First-principles data

Zr diffusion in Ru (bulk)
functional: DFT (PBEsol)
remark: the same calculation in r2SCAN missed its lab check
migration barrier of the pair of substitutional Zr and a vacancy on Ru sites: 2.42 eV